DFT results

compound & space group & system & theory & remark & result \\
\hline
2H-WS$_{2}$ & P6$_{3}$/mmc, hexagonal & Si$_\text{W}$ & r2SCAN+rVV10 with HSE06 band edges & - & highest stable charge state 0.00 e; lowest stable charge state q -2 e \\
GaAl7N8 & Cm & interstitial Ta, an ordered alloy & hybrid DFT (HSE06) & a lower state may be missing; this method missed its lab check & highest stable charge state 5 e; lowest stable charge state q -1 e \\
hexagonal La2O3 & P-3m1 & P on O's site, on the 2d site with 4 La + 3 O neighbours at a mean 2.60 Å & DD-RSH-CAM & a further charge may be stable; this method missed its lab check & highest stable charge state 5 e; lowest stable charge state q -1 e \\
bixbyite In$_{2}$O$_{3}$ & Ia$\bar{3}$, cubic & Ge$_\text{In}$, on the 8a site with 6 O neighbours at a mean 2.18 Å & hybrid DFT (HSE06) & a further charge may be stable; this method missed its lab check & highest stable charge state 1 e; lowest stable charge state q 0.00 e \\
As2Se3 & C2/m & P on As's site, on the 4i site with 3 Se neighbours at a mean 2.47 Å & r2SCAN+rVV10 with HSE06 band edges & a charge may not be stable; a further charge may be stable; this method missed its lab check & highest stable charge state 0.00 e \\
c-Si & - & P$_\text{Si}$ & r2SCAN with HSE06 band edges & a further charge may be stable; this method missed its lab check & highest stable charge state 1 e; lowest stable charge state q 0.00 e \\
rhombohedral Bi$_{2}$Te$_{3}$ & R$\bar{3}$m, rhombohedral & Ga$_\text{Bi}$ & r2SCAN+rVV10 with HSE06 band edges & a further charge may be stable; a charge may not be stable; this method missed its lab check & highest stable charge state 0.00 e; lowest stable charge state q -2 e \\
HfO2 & Pca21 & Pd on Hf's site & r2SCAN with HSE06 band edges & a charge may not be stable; the carriers may be the host's own & highest stable charge state 2 e \\
MgO & Fm-3m & Er on Mg's site & hybrid DFT (HSE06) & a further charge may be stable; this method missed its lab check & highest stable charge state 1 e; lowest stable charge state q 0.00 e \\
cristobalite-like GeSe$_{2}$ & I$\bar{4}$2d, tetragonal & Ti$_\text{Ge}$ & hybrid DFT (HSE06) & a further charge may be stable; this method missed its lab check & highest stable charge state 0.00 e \\
inverse spinel Zn$_{2}$SnO$_{4}$ & P4$_{1}$22, tetragonal & Au$_\text{Zn}$, on the 4c site with 4 O neighbours at a mean 1.99 Å & hybrid DFT (HSE06) & the carriers may be the host's own; a charge may not be stable; a further charge may be stable & highest stable charge state 3 e \\
3R-MoS$_{2}$ & R3m, rhombohedral & As$_\text{S}$, on the 3a site with 3 Mo neighbours at a mean 2.40 Å & r2SCAN+rVV10 with HSE06 band edges & this method missed its lab check & highest stable charge state 0.00 e; lowest stable charge state q -1 e \\
HfZrO$_{4}$ & P2$_{1}$, monoclinic & Al$_\text{i}$, an ordered alloy & r2SCAN with HSE06 band edges & a lower state may be missing & highest stable charge state 3 e; lowest stable charge state q -1 e \\
ScAl$_{7}$N$_{8}$ & Cm, monoclinic & C$_\text{Sc}$, an ordered alloy & DD-RSH-CAM & this method missed its lab check & highest stable charge state 1 e; lowest stable charge state q -1 e \\
zinc-blende BP & F-43m & interstitial Ta & r2SCAN with HSE06 band edges & a lower state may be missing; a charge may not be stable & highest stable charge state 2 e \\
wurtzite GaN & P63mc & interstitial Cr & hybrid DFT (HSE06) & a lower state may be missing; a further charge may be stable; this method missed its lab check & highest stable charge state 3 e; lowest stable charge state q 0.00 e \\
4H-SiC & - & H$_\text{C}$, on the 2a site with 4 Si neighbours at a mean 1.89 Å & hybrid DFT (HSE06) & - & highest stable charge state 3 e; lowest stable charge state q -1 e \\
α-AlF3 & R-3c & Ta on Al's site & r2SCAN with HSE06 band edges & - & highest stable charge state 2 e; lowest stable charge state q -2 e \\
alpha-GeTe & R3m, rhombohedral & N$_\text{Te}$ & r2SCAN+rVV10 with HSE06 band edges & this method missed its lab check & highest stable charge state 0.00 e; lowest stable charge state q -1 e \\
corundum-type Ga$_{2}$O$_{3}$ & - & Cl$_\text{O}$ & DD-RSH-CAM & this method missed its lab check & highest stable charge state 1 e; lowest stable charge state q 0.00 e \\
monoclinic ZrO$_{2}$ & - & Zn$_\text{i}$ & r2SCAN with HSE06 band edges & a further charge may be stable; a lower state may be missing & highest stable charge state 2 e; lowest stable charge state q 0.00 e \\
wurtzite CdS & - & H$_\text{i}$ & r2SCAN+rVV10 with HSE06 band edges & - & highest stable charge state 1 e; lowest stable charge state q -1 e \\
diamond (C) & - & Se$_\text{C}$ & DD-RSH-CAM & - & highest stable charge state 2 e; lowest stable charge state q -1 e \\
GeSi$_{3}$ & P$\bar{4}$m2, tetragonal & W$_\text{Ge}$, an ordered alloy & r2SCAN with HSE06 band edges & a charge may not be stable; this method missed its lab check & highest stable charge state 0.00 e; lowest stable charge state q -1 e \\
rutile GeO$_{2}$ & P4$_{2}$/mnm, tetragonal & Li$_\text{i}$ & DD-RSH-CAM & a lower state may be missing; this method missed its lab check & highest stable charge state 1 e; lowest stable charge state q 0.00 e \\
Al7BN8 & Cm & Mo on B's site, an ordered alloy & r2SCAN with HSE06 band edges & a further charge may be stable & highest stable charge state 3 e; lowest stable charge state q -1 e \\
rhombohedral Sb$_{2}$Te$_{3}$ & R$\bar{3}$m, rhombohedral & As$_\text{Te}$, on the 6c site with 3 Sb neighbours at a mean 3.00 Å & DD-RSH-CAM & this method missed its lab check & highest stable charge state 0.00 e; lowest stable charge state q -1 e \\
rhombohedral YOF & - & N$_\text{i}$ & hybrid DFT (HSE06) & a lower state may be missing; a further charge may be stable; the carriers may be the host's own; a charge may not be stable; this method missed its lab check & highest stable charge state 3 e \\
zinc-blende GeSi & - & Cr$_\text{i}$ & hybrid DFT (HSE06) & a lower state may be missing; this method missed its lab check & highest stable charge state 1 e; lowest stable charge state q 0.00 e \\
alpha-As$_{2}$Te$_{3}$ & C2/m, monoclinic & Zn$_\text{i}$ & DD-RSH-CAM & a lower state may be missing; this method missed its lab check & highest stable charge state 2 e; lowest stable charge state q 0.00 e \\
2H-MoSe$_{2}$ & - & Cu$_\text{i}$ & hybrid DFT (HSE06) & a lower state may be missing; this method missed its lab check & highest stable charge state 1 e; lowest stable charge state q 0.00 e \\
wurtzite InN & P6$_{3}$mc, hexagonal & Al$_\text{i}$ & DD-RSH-CAM & a further charge may be stable; a lower state may be missing; this method missed its lab check & highest stable charge state 3 e; lowest stable charge state q 0.00 e \\